DFT results

Task: estimate the r2SCAN result for Cl substituting for Si at the Σ5 (310)[001] symmetric tilt grain boundary in fluorite NiSi2 (one solute atom per 0.92 nm²) (remark: not checked against measurements; the solute relaxes over 1 Å off that site).
Answer: min E_seg vs. substitutional solute in bulk NiSi₂ (E_seg < 0: segregation favored) -1.84 eV